Computed values

## triclinic C₄MnY₂ (space group P1̄, triclinic)
r2SCAN results
bare plasma frequency ωpl: 2.03 eV
RMS Fermi velocity: 2.86 ×10⁵ m/s
λ × ρ0: 36.1 ×10⁻¹⁶ Ω m²
plasma frequency along the direction where it is lowest: 1.65 eV
highest plasma frequency ωp in any direction: 2.45 eV
resistivity–mean free path product along the best axis: 27.0 ×10⁻¹⁶ Ω m²

## monoclinic H₂Se₂Ti (space group C2/m, monoclinic)
r2SCAN+rVV10 results
bare plasma frequency ωpl: 1.42 eV
RMS Fermi velocity: 3.12 ×10⁵ m/s
λ × ρ0: 97.6 ×10⁻¹⁶ Ω m²
plasma frequency along the direction where it is lowest: 0.08 eV
highest plasma frequency ωp in any direction: 1.75 eV
resistivity–mean free path product along the best axis: 64.1 ×10⁻¹⁶ Ω m²

## HfPt4Cu3 (space group I4/mmm)
r2SCAN results
bare plasma frequency ωpl: 3.97 eV
RMS Fermi velocity: 4.64 ×10⁵ m/s
λ × ρ0: 15.5 ×10⁻¹⁶ Ω m²
plasma frequency along the direction where it is lowest: 3.44 eV
highest plasma frequency ωp in any direction: 4.22 eV
resistivity–mean free path product along the best axis: 13.5 ×10⁻¹⁶ Ω m²

## tetragonal Mn₄Ta₃Ti (space group P4/mmm, tetragonal)
r2SCAN results
bare plasma frequency ωpl: 4.66 eV
RMS Fermi velocity: 4.62 ×10⁵ m/s
λ × ρ0: 12.8 ×10⁻¹⁶ Ω m²
plasma frequency along the direction where it is lowest: 4.47 eV
highest plasma frequency ωp in any direction: 4.75 eV
resistivity–mean free path product along the best axis: 12.4 ×10⁻¹⁶ Ω m²

## monoclinic CO₃Ti₈ (space group C2/m, monoclinic)
r2SCAN results
bare plasma frequency ωpl: 2.78 eV
RMS Fermi velocity: 2.70 ×10⁵ m/s
λ × ρ0: 18.4 ×10⁻¹⁶ Ω m²
plasma frequency along the direction where it is lowest: 2.36 eV
highest plasma frequency ωp in any direction: 3.37 eV
resistivity–mean free path product along the best axis: 13.5 ×10⁻¹⁶ Ω m²

## Ag2Au4Ga (space group C2/m)
r2SCAN results
bare plasma frequency ωpl: 6.51 eV
RMS Fermi velocity: 10.4 ×10⁵ m/s
λ × ρ0: 12.7 ×10⁻¹⁶ Ω m²
plasma frequency along the direction where it is lowest: 5.56 eV
highest plasma frequency ωp in any direction: 7.12 eV
resistivity–mean free path product along the best axis: 10.9 ×10⁻¹⁶ Ω m²

## orthorhombic Pd₄Sc₃Si₆Y₂ (space group Immm, orthorhombic)
r2SCAN results
bare plasma frequency ωpl: 2.22 eV
RMS Fermi velocity: 3.32 ×10⁵ m/s
λ × ρ0: 38.4 ×10⁻¹⁶ Ω m²
plasma frequency along the direction where it is lowest: 1.58 eV
highest plasma frequency ωp in any direction: 2.92 eV
resistivity–mean free path product along the best axis: 25.8 ×10⁻¹⁶ Ω m²

## K4UNp3S8 (space group R-3m)
r2SCAN+rVV10 results
bare plasma frequency ωpl: 0.30 eV
RMS Fermi velocity: 1.73 ×10⁵ m/s
plasma frequency along the direction where it is lowest: 0.17 eV
highest plasma frequency ωp in any direction: 0.34 eV
resistivity–mean free path product along the best axis: 851 ×10⁻¹⁶ Ω m²
degree of spin polarization of the current: 100 %

## RhPd2Pt2 (space group C2/m)
r2SCAN results
bare plasma frequency ωpl: 5.86 eV
RMS Fermi velocity: 4.03 ×10⁵ m/s
λ × ρ0: 6.83 ×10⁻¹⁶ Ω m²
plasma frequency along the direction where it is lowest: 5.30 eV
highest plasma frequency ωp in any direction: 6.23 eV
resistivity–mean free path product along the best axis: 6.27 ×10⁻¹⁶ Ω m²

## tetragonal Cu₄Nb₄Si₄Ta (space group I4/m, tetragonal)
r2SCAN results
bare plasma frequency ωpl: 2.50 eV
RMS Fermi velocity: 3.57 ×10⁵ m/s
λ × ρ0: 29.1 ×10⁻¹⁶ Ω m²
plasma frequency along the direction where it is lowest: 2.37 eV
highest plasma frequency ωp in any direction: 2.74 eV
resistivity–mean free path product along the best axis: 24.8 ×10⁻¹⁶ Ω m²

## tetragonal Ge₆Rh₄Sc (space group I4̄2m, tetragonal)
r2SCAN results
bare plasma frequency ωpl: 2.76 eV
RMS Fermi velocity: 3.36 ×10⁵ m/s
λ × ρ0: 25.2 ×10⁻¹⁶ Ω m²
plasma frequency along the direction where it is lowest: 2.18 eV
highest plasma frequency ωp in any direction: 3.01 eV
resistivity–mean free path product along the best axis: 22.4 ×10⁻¹⁶ Ω m²

## hexagonal YZn₅ (space group P6/mmm, hexagonal)
r2SCAN results
bare plasma frequency ωpl: 5.95 eV
RMS Fermi velocity: 7.86 ×10⁵ m/s
λ × ρ0: 11.5 ×10⁻¹⁶ Ω m²
plasma frequency along the direction where it is lowest: 5.19 eV
highest plasma frequency ωp in any direction: 6.30 eV
resistivity–mean free path product along the best axis: 10.4 ×10⁻¹⁶ Ω m²

## tetragonal Pt₁₂ScSn₃ (space group P4/mmm, tetragonal)
r2SCAN results
bare plasma frequency ωpl: 2.21 eV
RMS Fermi velocity: 2.71 ×10⁵ m/s
λ × ρ0: 30.1 ×10⁻¹⁶ Ω m²
plasma frequency along the direction where it is lowest: 1.72 eV
highest plasma frequency ωp in any direction: 2.41 eV
resistivity–mean free path product along the best axis: 25.8 ×10⁻¹⁶ Ω m²

## tetragonal Ag₂AsMnSe₄ (space group I4̄, tetragonal)
r2SCAN+rVV10 results
bare plasma frequency ωpl: 0.59 eV
RMS Fermi velocity: 2.22 ×10⁵ m/s
λ × ρ0: 349 ×10⁻¹⁶ Ω m²
plasma frequency along the direction where it is lowest: 0.52 eV
highest plasma frequency ωp in any direction: 0.61 eV
resistivity–mean free path product along the best axis: 324 ×10⁻¹⁶ Ω m²

## monoclinic Al₃Ga₆Mg (space group P2₁/m, monoclinic)
r2SCAN results
bare plasma frequency ωpl: 7.81 eV
RMS Fermi velocity: 10.5 ×10⁵ m/s
λ × ρ0: 9.07 ×10⁻¹⁶ Ω m²
plasma frequency along the direction where it is lowest: 7.36 eV
highest plasma frequency ωp in any direction: 8.21 eV
resistivity–mean free path product along the best axis: 8.18 ×10⁻¹⁶ Ω m²

## tetragonal AgNbPd₁₄ (space group P4/mmm, tetragonal)
r2SCAN results
bare plasma frequency ωpl: 3.94 eV
RMS Fermi velocity: 3.39 ×10⁵ m/s
λ × ρ0: 12.7 ×10⁻¹⁶ Ω m²
plasma frequency along the direction where it is lowest: 3.39 eV
highest plasma frequency ωp in any direction: 4.19 eV
resistivity–mean free path product along the best axis: 12.0 ×10⁻¹⁶ Ω m²

## cubic Rh₇Sn₆Y₄ (space group Im3̄m, cubic)
r2SCAN results
bare plasma frequency ωpl: 2.82 eV
RMS Fermi velocity: 3.44 ×10⁵ m/s
λ × ρ0: 22.9 ×10⁻¹⁶ Ω m²

## hexagonal Al₃Ga₃La₂ (space group P6̄m2, hexagonal)
r2SCAN results
bare plasma frequency ωpl: 3.41 eV
RMS Fermi velocity: 5.50 ×10⁵ m/s
λ × ρ0: 25.0 ×10⁻¹⁶ Ω m²
plasma frequency along the direction where it is lowest: 2.65 eV
highest plasma frequency ωp in any direction: 4.56 eV
resistivity–mean free path product along the best axis: 14.0 ×10⁻¹⁶ Ω m²

## Ti3TaSn2C2 (space group P3m1)
r2SCAN results
bare plasma frequency ωpl: 4.50 eV
RMS Fermi velocity: 5.01 ×10⁵ m/s
λ × ρ0: 13.6 ×10⁻¹⁶ Ω m²
plasma frequency along the direction where it is lowest: 2.81 eV
highest plasma frequency ωp in any direction: 5.14 eV
resistivity–mean free path product along the best axis: 10.5 ×10⁻¹⁶ Ω m²

## rhombohedral Ca₂Cu₂Si₂Sr (space group R3̄m, rhombohedral)
r2SCAN results
bare plasma frequency ωpl: 2.63 eV
RMS Fermi velocity: 4.30 ×10⁵ m/s
λ × ρ0: 32.5 ×10⁻¹⁶ Ω m²
plasma frequency along the direction where it is lowest: 1.63 eV
highest plasma frequency ωp in any direction: 3.01 eV
resistivity–mean free path product along the best axis: 25.3 ×10⁻¹⁶ Ω m²

## tetragonal MnRu₃V₄ (space group P4/mmm, tetragonal)
r2SCAN results
bare plasma frequency ωpl: 4.83 eV
RMS Fermi velocity: 3.72 ×10⁵ m/s
λ × ρ0: 8.48 ×10⁻¹⁶ Ω m²
plasma frequency along the direction where it is lowest: 3.94 eV
highest plasma frequency ωp in any direction: 5.21 eV
resistivity–mean free path product along the best axis: 7.18 ×10⁻¹⁶ Ω m²

## CaAg6Ga4 (space group P-6m2)
r2SCAN results
bare plasma frequency ωpl: 5.62 eV
RMS Fermi velocity: 8.02 ×10⁵ m/s
λ × ρ0: 13.6 ×10⁻¹⁶ Ω m²
plasma frequency along the direction where it is lowest: 5.17 eV
highest plasma frequency ωp in any direction: 6.44 eV
resistivity–mean free path product along the best axis: 10.8 ×10⁻¹⁶ Ω m²

## Y2ZrTe4 (space group C2/m)
r2SCAN+rVV10 results
bare plasma frequency ωpl: 1.24 eV
RMS Fermi velocity: 3.19 ×10⁵ m/s
λ × ρ0: 106 ×10⁻¹⁶ Ω m²
plasma frequency along the direction where it is lowest: 1.15 eV
highest plasma frequency ωp in any direction: 1.39 eV
resistivity–mean free path product along the best axis: 87.6 ×10⁻¹⁶ Ω m²

## monoclinic Al₂Ba₃Ge₄ (space group C2/m, monoclinic)
r2SCAN results
bare plasma frequency ωpl: 2.09 eV
RMS Fermi velocity: 2.97 ×10⁵ m/s
λ × ρ0: 36.5 ×10⁻¹⁶ Ω m²
plasma frequency along the direction where it is lowest: 1.49 eV
highest plasma frequency ωp in any direction: 2.36 eV
resistivity–mean free path product along the best axis: 29.9 ×10⁻¹⁶ Ω m²

## orthorhombic GaLa₆Ni₂ (space group Immm, orthorhombic)
r2SCAN results
bare plasma frequency ωpl: 1.93 eV
RMS Fermi velocity: 2.29 ×10⁵ m/s
λ × ρ0: 32.7 ×10⁻¹⁶ Ω m²
plasma frequency along the direction where it is lowest: 1.81 eV
highest plasma frequency ωp in any direction: 2.03 eV
resistivity–mean free path product along the best axis: 31.1 ×10⁻¹⁶ Ω m²

## monoclinic PaRb₂ScSe₄ (space group P2/m, monoclinic)
r2SCAN+rVV10 results
bare plasma frequency ωpl: 1.06 eV
RMS Fermi velocity: 1.88 ×10⁵ m/s
λ × ρ0: 84.8 ×10⁻¹⁶ Ω m²
plasma frequency along the direction where it is lowest: 0.13 eV
highest plasma frequency ωp in any direction: 1.52 eV
resistivity–mean free path product along the best axis: 44.7 ×10⁻¹⁶ Ω m²

## Sr2Ag4Ga3Ge (space group P-4m2)
r2SCAN results
bare plasma frequency ωpl: 4.83 eV
RMS Fermi velocity: 6.99 ×10⁵ m/s
λ × ρ0: 15.5 ×10⁻¹⁶ Ω m²
plasma frequency along the direction where it is lowest: 2.53 eV
highest plasma frequency ωp in any direction: 5.64 eV
resistivity–mean free path product along the best axis: 11.4 ×10⁻¹⁶ Ω m²

## BaNiSn (space group Pnma)
r2SCAN results
bare plasma frequency ωpl: 2.25 eV
RMS Fermi velocity: 2.80 ×10⁵ m/s
λ × ρ0: 29.1 ×10⁻¹⁶ Ω m²
plasma frequency along the direction where it is lowest: 1.40 eV
highest plasma frequency ωp in any direction: 2.72 eV
resistivity–mean free path product along the best axis: 21.0 ×10⁻¹⁶ Ω m²

## orthorhombic B₂TaV (space group Amm2, orthorhombic)
r2SCAN results
bare plasma frequency ωpl: 4.01 eV
RMS Fermi velocity: 4.96 ×10⁵ m/s
λ × ρ0: 15.7 ×10⁻¹⁶ Ω m²
plasma frequency along the direction where it is lowest: 3.42 eV
highest plasma frequency ωp in any direction: 4.31 eV
resistivity–mean free path product along the best axis: 14.0 ×10⁻¹⁶ Ω m²

## monoclinic CoFe₅ (space group C2/m, monoclinic)
r2SCAN results
bare plasma frequency ωpl: 5.86 eV
RMS Fermi velocity: 5.37 ×10⁵ m/s
λ × ρ0: 9.98 ×10⁻¹⁶ Ω m²
plasma frequency along the direction where it is lowest: 5.64 eV
highest plasma frequency ωp in any direction: 6.01 eV
resistivity–mean free path product along the best axis: 8.67 ×10⁻¹⁶ Ω m²

## monoclinic Ag₃GePd₆ (space group P2₁/m, monoclinic)
r2SCAN results
bare plasma frequency ωpl: 4.07 eV
RMS Fermi velocity: 5.16 ×10⁵ m/s
λ × ρ0: 16.9 ×10⁻¹⁶ Ω m²
plasma frequency along the direction where it is lowest: 3.92 eV
highest plasma frequency ωp in any direction: 4.16 eV
resistivity–mean free path product along the best axis: 16.3 ×10⁻¹⁶ Ω m²

## monoclinic Ca₈GaZn₂ (space group C2/m, monoclinic)
r2SCAN results
bare plasma frequency ωpl: 2.01 eV
RMS Fermi velocity: 2.95 ×10⁵ m/s
λ × ρ0: 39.3 ×10⁻¹⁶ Ω m²
plasma frequency along the direction where it is lowest: 1.81 eV
highest plasma frequency ωp in any direction: 2.20 eV
resistivity–mean free path product along the best axis: 33.1 ×10⁻¹⁶ Ω m²